First-principles data

According to r²SCAN+rVV10, one Pt atom on a substrate-free 1H-MoSe2 single layer with an isolated Se vacancy in the upper atomic plane of Se (deposited from above, final relaxed position) has a Bader charge of Pt of -0.49 e, a Hirshfeld moment of Pt of 0.00 μB, a net spin moment of 0 μB and a shortest Pt-Mo distance of 2.61 Å.
According to rev-vdW-DF2, CH3CHCH2* → CH3CHCH* + H* on the Mo/N-terminated β-Mo2N(001) surface has a C-H distance in the transition state (breaking bond) of 1.72 Å, a magnitude of the transition state's imaginary frequency (rigid slab) of 760 cm-1, a net Bader charge on the adsorbate in the transition state of -0.95 e and a zero-point correction to the forward barrier of -0.12 eV.
According to DD-RSH-CAM, scandium incorporated on the hafnium sublattice (Sc_Hf) in ordered Hf0.5Zr0.5O2 (Cmmm) (remark: a lower state may be missing; the carriers may be the host's own; a charge may not be stable; a further charge may be stable; this method missed its lab check) has a highest stable charge of 1 e.
According to RPBE//rev-vdW-DF2, loss of one H atom from adsorbed Ta(C2H5)F4 to the surface, forming Ta(C2H4)F4* and H*, on Al-terminated Al3Ta(110) (remark: the barrier may be too low, as DFT didn't follow the whole path) has an activation barrier from the adsorbed reactant of 0.77 eV.
According to r2SCAN, ZrO2 + 9.38 at.% Cd (cation basis), orthorhombic Pbca, antipolar, with 4.69% of O sites empty to balance the dopant charge (relaxed lattice parameters and positions (zero stress), one Zr29Cd3O61 SQS, no configurational averaging) (remark: not checked against measurements) has a shortest edge of the pseudocubic cell of 5.077 Å, a middle edge of the pseudocubic cell of 5.146 Å and a longest edge of the pseudocubic cell of 5.228 Å.
At the ωB97M(2)//PBE0-D3(BJ) level, the gas-phase reaction TiPh(NMe2)3 → Ti(NMe2)3 + Ph (remark: not checked against measurements) shows a bond dissociation enthalpy at 298 K of 334.7 kJ/mol.
According to DD-r²SCAN, the lithium–lithium complex (Li_Ga–Li_Ga) in monoclinic Ga2O3 (ground-state configuration in each charge state) (remark: not checked against measurements) has a lowest principal value of the elastic dipole (positive if it expands the crystal) (charge 0) of -5.9 eV, a middle principal value of the elastic dipole (positive if it expands the crystal) (charge 0) of 5.0 eV and a highest principal value of the elastic dipole (positive if it expands the crystal) (charge 0) of 20.1 eV.
According to HSE06 on r²SCAN geometries, an O atom (bonded to 1 In and 2 Ga at 1.81 to 2.20 Å) in reduced-density amorphous InGaZnO4 (ρ = 5.24 g cm⁻³) (pristine, quenched model 3) (remark: such values missed their lab check; a learned potential made the glass; the sign means little, as η is near 1) has a quadrupole coupling C_Q of ¹⁷O of 4.98 MHz.
According to PBEsol on r²SCAN+rVV10 geometries, a parallel-plate capacitor of wurtzite-type Al0.67Sc0.33N(0001) with both W(110) plates grounded (abrupt-interface single-domain slab with 6 cation planes, minority cations forming ordered zigzag chains, film lattice imposed in plane on bcc W) (remark: the same calculation in HSE06 missed its lab check; the film is so thin that its interfaces distort its middle) has an electron barrier (interface that the polarization points away from) of 0.67 eV, an electron barrier (interface that the polarization points toward) of 1.23 eV, a hole barrier (interface that the polarization points away from) of 2.16 eV and a hole barrier (interface that the polarization points toward) of 1.59 eV.
At the r²SCAN-D4/SMD//B3LYP-D4 level, the aqueous cleavage of the Si-N bond of Si(NH2)2F-NHSiH3 (a cluster model of silicon nitride) by HO2⁻ (keeping its O-O bond) (associative attack at 1 molar etchant, with 3 more water molecules included explicitly) (remark: this method missed its lab check; the change with temperature is unreliable; probably overstates the barrier, as another protonated group would leave first; ωB97M-V's Si-N barriers are far below those from measured etch rates) shows a log10 of the Eyring rate per bond in s⁻¹ (80 °C, 1 mol/L of etchant) of 5.6.
According to ωB97M-V/SMD//B3LYP-D4, the second intermediate in the aqueous cleavage of the Si-O bond of Si(OSiH3)2(CH3)-OSiH3 (a cluster model of a low-k organosilicate) by HF with HCl (3 further explicit waters, etchant at 1 mol/L, its parts already together, associative path; at this point: adduct) has a Si-O Wiberg bond order (bond to the leaving group) of 0.30, an intrinsic atomic orbital charge on the central Si of 1.82 e, an intrinsic atomic orbital charge on the leaving O of -0.85 e and a Si-F Wiberg bond order (new bond) of 0.52.
According to rev-vdW-DF2, the reaction MoCp(CO)2(NO)* → Mo(cyclo[CCHCHCHCH])(CO)2(NO)* + H* on Mo(321) (remark: it probably has a faster way to split) has a C-H distance in the transition state (breaking bond) of 1.51 Å, a magnitude of the transition state's imaginary frequency (rigid slab) of 1156 cm-1, a net Bader charge on the adsorbate in the transition state of -3.80 e and a zero-point correction to the forward barrier of -0.21 eV.